amorphous-phase InGaZnO4, Ga atom (bonded to 4 O; 3.42 Å from the defect) at an O vacancy holding one H (charge +1; as H on metal; the missing O was bonded to 1 Ga and 2 Zn; nearest metals Zn at 1.9 Å, Zn at 2.1 Å, Ga at 2.1 Å, Zn at 2.8 Å and In at 3.3 Å) by r2SCAN meta-GGA (remark: not checked against measurements; a learned potential made the glass; includes a lasting rearrangement of the glass; without the cell's charged background, about 0.2 eV higher per unit of positive charge; with the core hole its sign may differ) => initial-state ΔBE(Ga 1s) vs. the Ga mean in the defect-free film 0.19 eV, initial-state ΔBE(Ga 1s) vs. the same atom without the defect 0.36 eV